Calculated properties

NbPt5Pd2 in I4/mmm, Ta substituting for Nb, 1 in 5; r2SCAN meta-GGA; unit-cell parameter a: 3.971 Å; c-axis length: 15.64 Å; average of the 12 shortest interatomic distances from the doping site: 2.766 Å; change in average atomic volume: -0.010 %
Mg₄Zn₄S₇Se in P3m1, no. 156, Bi-on-Zn substitution (site 4 of 4), 1 of 12 replaced; r2SCAN meta-GGA; unit-cell parameter a: 3.958 Å; c-axis length: 25.98 Å; average of the 4 shortest interatomic distances from the doping site: 2.837 Å; change in average atomic volume: 2.435 %